DFT results

crystal	symmetry	system	theory	remark	result
defect complex of N_O and H near the interface of amorphous Al2O3 on amorphous InGaZn4O7	-	2.2 Å into the amorphous InGaZn4O7 from interface 1	r²SCAN	one site in one model; a metastable level in HSE06; the glass itself may hold the carrier; the passivant doesn't stay bonded at the defect; includes a wider rearrangement of the stack; an unsure charge correction; its depth differs with its charge; the same calculation in HSE06 missed its lab check	thermodynamic transition level ε(+5/+4) relative to the valence band maximum of amorphous InGaZn4O7 0.67 eV
amorphous indium gallium zinc oxide with an atomic ratio of In:Ga:Zn = 3:1:1	-	hydroxyl's H at an O vacancy holding two H (charge +2)	HSE06 on r2SCAN geometries	such values missed their lab check, which had only other elements; a learned potential made the glass; some sites include a lasting rearrangement of the glass	²H quadrupole coupling e²qQ/h (C_Q), average magnitude over 8 sites 0.245 MHz; unsigned quadrupolar coupling C_Q of the ²H nucleus, lowest value among 8 sites 0.205 MHz; max. absolute ²H QCC (C_Q, 8 sites) 0.288 MHz; site-to-site variation in the absolute ²H quadrupole coupling constant C_Q (1σ, 8 sites) 0.032 MHz
α-cristobalite SiO2(101) surface with 4.9 single silanol groups per nm²	-	band of the twist of CH2 bonded to C and Si (mixed with the rock of CH3 bonded to C; the higher in wavenumber of 2 such; one mode per cell) at the reacting site after the step O-H* + Si(nPr)Cl3 → O-Si(nPr)Cl2* + HCl, 1.6 nm² cell	rev-vdW-DF2	not checked against measurements; the product may have lower forms	infrared intensity per cell for polarization perpendicular to the surface 0.3 km/mol
diamond cubic Si	Fd-3m	interstitial Na, charge +1, Td symmetry, local vibrational mode: the only one, mostly of atoms other than the defect's Na, 3-fold degenerate	r²SCAN	may depend on the cell's size and k-points	harmonic vibrational frequency 529 cm⁻¹
baddeleyite-type HfO2	-	lanthanum incorporated on the hafnium sublattice, charge -1	r2SCAN + T-matrix	not checked against measurements; the defect's scattering is probably a little low; a charged defect's resonance can depend on the cell's size; the host's anharmonic force constants fit less well than usual	f_res,min from the phonon scattering phase shifts, sharp or broad resonance 6.6 THz
amorphous HfO2 on an amorphous Al2O3 substrate	-	Al atom (bonded to 5 O at 1.81 to 2.00 Å; 2.7 Å from the defect's centre; 0.2 Å into the amorphous Al2O3 from the interface) at an O vacancy (charge +2; 0.5 Å into the amorphous HfO2 from the interface) in a stack	PBEsol ΔSCF on HSE06 geometries	atoms' shifts narrowly missed their lab check; one small model of the interface; includes a wider rearrangement of the stack; atoms move off their sites; the frozen core made Al's shifts 12% off in test molecules	Al 2p chemical shift relative to the same atom in the absence of the defect 0.18 eV; initial-state contribution to the Al 2p core-level shift relative to the same atom without the defect 0.17 eV; final-state (screening) contribution to the Al 2p binding energy shift relative to the same atom in the defect-free structure 0.01 eV
CH2OH adsorbed on Ru(0001) precovered with 3.1 Me-amd per nm²	-	1.59 nm² cell, Me-amd: N,N'-dimethylacetamidinate	r2SCAN+rVV10//rev-vdW-DF2	the same calculation in rev-vdW-DF2 missed its lab check on clean surfaces; the clean surface's cell may differ in width	coverage-induced change in adsorption energy from the clean surface (positive if weaker) 0.39 eV
free-standing wurtzite (P6_3mc) ZnO(10-10) slab with 6 cation layers	-	2×1 cell, bare, doped with 2 N for O and 1 O vacancy per 34 Å² cell, dopants in the middle layers	LDA on r2SCAN+rVV10 geometries	not checked against measurements; unsure, as the film's gap is nearly or fully closed in r2SCAN+rVV10	dopant solution energy referenced to NH3 (taken up) and H2O (released) 2.833 eV per N; vacuum-level step change abs(ΔE_vac(doped) − ΔE_vac(undoped)) 0.86 eV
β-Ga2O3 film (C2/m phase, (100) orientation, free-standing, 6 cation layers)	-	indexed on a 12.2 × 3.0 × 5.8 Å cell, 2×1 cell, bare, doped with 1 Si for Ga and 1 N for O per 35 Å² cell, dopants in the outermost cation layer	one-shot HSE06 on r2SCAN+rVV10 orbitals and geometries	the same calculation in r2SCAN+rVV10 missed its lab check	dopant segregation energy referenced to the film's central layers (negative when segregation is favoured) 0.178 eV per Si
amorphous indium gallium zinc oxide with an atomic ratio of In:Ga:Zn = 2:3:1	-	O atom (bonded to 1 In and 2 Ga; 2.59 Å from the defect) at an O vacancy holding two H (charge 0; as two H on metals; the missing O was bonded to 1 In and 2 Ga; nearest metals Ga at 1.8 Å, In at 2.2 Å, Ga at 2.4 Å, Ga at 3.4 Å and Ga at 3.8 Å)	r²SCAN	not checked against measurements; a learned potential made the glass; with the core hole its sign may differ	initial-state contribution to the O 1s binding energy shift from the average over O atoms in the defect-free film 0.02 eV; initial-state O 1s core-level shift (CLS) from the same atom's binding energy in the pristine structure -0.12 eV
amorphous oxide of Ga and Zn in the atomic ratio 1:2	-	O atom (bonded to 1 Ga and 2 Zn; 3.00 Å from the defect) at an O vacancy (charge 0; the missing O was bonded to 1 Ga and 2 Zn; nearest metals Zn at 1.3 Å, Ga at 1.6 Å, Zn at 1.7 Å, Zn at 3.4 Å and Ga at 3.5 Å)	HSE06 on r2SCAN geometries	such values missed their lab check; a learned potential made the glass	C_Q(¹⁷O) 5.71 MHz
hydroxylated α-Al2O3(0001) slab bearing 15.3 bridging OH per square nanometer of surface	-	band of the bend of OH bonded to two Al and Hf (the lower in wavenumber of 2 such; 2 modes per cell) at the reacting site after the step O-H* + HfBr4 → O-HfBr3* + HBr, 1.4 nm² cell	r2SCAN+rVV10	not checked against measurements; the product may have lower forms	infrared intensity per cell for polarization perpendicular to the surface 8.2 km/mol
alpha-Ga2O3	R-3c	As on O's site, charge +5, As relaxed off the site, like an interstitial beside a vacancy, no free-carrier scattering, 1e20 defects/cm³, averaged over directions	PBEsol (partly with r2SCAN force constants) + T-matrix and Boltzmann transport	the same calculation in r2SCAN missed its lab check on dopants that give free carriers; the defect's scattering is probably a little low	lattice thermal conductivity κ_L at 300 K including only the force-constant perturbation of the defect 8.63 W/m-K
glassy Na2Si2O5	-	reaction Na-O + H2 → Na-H + H-O of one molecule with one Na-O bond, mean over 2 typical bonds	PBE0-D3(BJ) on r2SCAN+rVV10 geometries	the same calculation in r2SCAN+rVV10 missed its lab check on reaction energies; a learned potential made the glass; the search is unsure in glasses with a metal; many such bonds gave no path; at some sites the attacked bond doesn't fully break; at some sites it includes a lasting rearrangement of the glass	ΔE_rxn (vs. free molecule + empty glass, negative = favourable) 1.45 eV
dissociation of adsorbed MoO2Br2 into adsorbed MoOBr2 and O on Si-precovered Mo(321) (5.4 Si atoms per nm²)	-	1.11 nm² cell	rev-vdW-DF2	-	Mo-O bond length in the transition state (breaking bond) 2.59 Å; TS imaginary mode frequency with a frozen slab (absolute value) 61 cm⁻¹; q_Bader(ads) at the TS -3.13 e; zero-point energy correction to the forward activation energy -0.01 eV
Rh(Me-amd)(CO)2 adsorbed on Rh(111) precovered with 10.2 O per nm²	-	1.57 nm² cell, Me-amd: N,N'-dimethylacetamidinate	r2SCAN+rVV10//rev-vdW-DF2	the same calculation in rev-vdW-DF2 missed its lab check on clean surfaces; a ligand is bound by another atom than usual; the slab's lower magnetic state isn't used	coverage-induced change in adsorption energy from the clean surface (positive if weaker) 1.61 eV
silicon-rich hydrogenated amorphous silicon nitride (SiN:H) with 13% H (modelled as Si52N56H16)	-	reaction Si-H + H2 → Si-H + H2 of one molecule with one Si-H bond, at one 1.46 Å bond picked as typical, with the attacked Si bonded to 1 H, 2 N and 1 Si, and the leaving H to 1 Si	r2SCAN on r2SCAN+rVV10 geometries	the same calculation in r2SCAN+rVV10 missed its lab check on reaction energies; the glass is a bond-switching model; an exchange, so it measures only a rearrangement of the glass	reaction energy E_rxn (w.r.t. the isolated molecule and bare glass, by-product outgassed, negative if downhill) 0.00 eV
amorphous oxide of In and Ga in the atomic ratio 2:1	-	O atom (neighbours In at 2.04 Å (which has 4 O), In at 2.14 Å (6 O), In at 2.22 Å (6 O)), defect-free, quenched sample 6, rearranged to a lower form, 1 eV broadening, energy scale calibrated to ZnO's measured peak	LAK with a full core hole on r2SCAN geometries	not checked against measurements; a learned potential made the glass	X-ray absorption cross-section σ at O K-edge peak 1 of 3 0.98 Mb; peak absorption cross section at the oxygen K edge (2nd peak out of 3) 0.71 Mb; O K-edge XANES peak cross-section (peak 3 of 3) 0.42 Mb
amorphous indium gallium zinc oxide with an atomic ratio of In:Ga:Zn = 4:1:1	-	O atom (neighbours Ga at 1.89 Å (which has 5 O), In at 2.27 Å (5 O), In at 2.28 Å (6 O), In at 2.34 Å (7 O)), defect-free, quenched sample 6, 1 eV broadening, energy scale calibrated to ZnO's measured peak	r2SCAN with half a core hole	not checked against measurements; a learned potential made the glass	X-ray absorption cross-section σ at O K-edge peak 1 of 2 1.07 Mb; peak absorption cross section at the oxygen K edge (2nd peak out of 2) 0.99 Mb
GaN	-	arsenic–nitrogen defect pair (As_N–N_i), net spin 1 μB at charge 0 and 0 μB at charge -1	HSE06	the pair isn't bound at some charges; such values missed their lab check	emission FWHM at 0 K for hole capture in charge state -1 0.37 eV
slab model of the antipolar orthorhombic Pbca ZrO2 (001) surface (free-standing, 6 cation layers)	-	indexed on a 10.1 × 5.3 × 5.1 Å cell, at +1.5% biaxial strain, bare	PBEsol on r2SCAN+rVV10 geometries	not checked against measurements; it may have no barrier to the lower form; only metastable	E_surf (mean of both faces, relative to the equally strained crystal) 1.6 J m⁻²; E − E_bulk(monoclinic P21/c, unstrained) 515.5 meV per cation; magnitude of the vacuum-level offset between the two faces 0.00 eV
Tb-substituted m-phase HfO2 (P21/c) with a Tb cation fraction of 6.25% and a compensating O-vacancy fraction of 1.56%	-	stress-free, one quasi-random Hf30Tb2O63 cell	PBEsol	not checked against measurements	ε_∞ (mean) 4.88
a 2-atom Ti cluster on monolayer MoTe2	-	lowest form found, unreacted with the surface	r2SCAN+rVV10	this method missed its lab check; its magnetic state differs between methods	energy gain per atom on clustering of isolated adatoms (positive if clustering is favourable) 0.39 eV; detachment energy of one atom to an isolated adatom 0.78 eV; excess energy per atom relative to the bulk metal 2.67 eV; E_b/n relative to isolated gas-phase atoms (positive = bound) 2.21 eV
reaction Co(tmeda)Cl2* → Co(CH3N(CH2)CH2CH2N(CH3)CH3)Cl2* + H* on Si-terminated CoSi2(111)	-	tmeda: tetramethylethylenediamine	r2SCAN+rVV10//rev-vdW-DF2	the same calculation in rev-vdW-DF2 missed its lab check; the barrier may be far too high, as the path may not begin at the reactant's lowest pose	activation barrier relative to the adsorbed reactant 1.34 eV